First-principles data

Formula & Space group & Case & Functional & Result \\
\hline
Sr3BAsO3 & P63/mmc & - & HSEsol & calculated lowest direct bandgap 2.828 eV \\
Pt2P3N & P21, no. 4 & -4.5% [010] uniaxial strain & PBE0 & calculated lowest direct bandgap 1.940 eV \\
BeZn3S4 & P-43m, no. 215 & -0.8% [001] uniaxial strain & LDA & calculated lowest direct bandgap 2.826 eV \\
scheelite LuNbO4 & - & - & mBJ & calculated lowest direct bandgap 4.811 eV \\
Cd2SSe & I41/amd, no. 141 & (001) plane strained biaxially by +1.5% & HSE & calculated lowest direct bandgap 1.342 eV; energy relative to the unstrained structure 3.695 meV/atom; average in-plane stress (tensile positive) 1.757 GPa \\
Mg4VPAs6 & Cm, no. 8 & - & HSE & calculated lowest direct bandgap 0.716 eV \\
KAlSiO4 & I-4, no. 82 & - & HSE & calculated lowest direct bandgap 6.469 eV \\
Cs2PbCl2At2 & I4/mmm, no. 139 & - & HSE12s & calculated lowest direct bandgap 2.971 eV \\
AlSiP & P3m1, no. 156 & - & HSE & calculated lowest direct bandgap 2.709 eV \\
Zn3Zr2TiN6 & C2/m, no. 12 & - & TASK & calculated lowest direct bandgap 1.928 eV \\
CuPO4 & I-4, no. 82 & - & HSE & calculated lowest direct bandgap 2.186 eV \\
KGaTe2 & I4/mcm, no. 140 & - & HSE & calculated lowest direct bandgap 1.728 eV \\
Sc5InYN7 & R3m, no. 160 & - & HSE & calculated lowest direct bandgap 2.179 eV; hole effective mass (harmonic mean over directions) 0.392 m_0 \\
Rb2CsIrO6 & Fm-3m, no. 225 & - & evGW0@PBEsol & calculated lowest direct bandgap 2.333 eV; median of the optical transition energies 4.506 eV \\
Be2SnSiAs4 & I-4, no. 82 & (110) plane strained biaxially by -1.6% & TASK & calculated lowest direct bandgap 1.514 eV \\
BeSiP2 & Pna21, no. 33 & - & GGA-PBEsol & calculated lowest direct bandgap 1.202 eV \\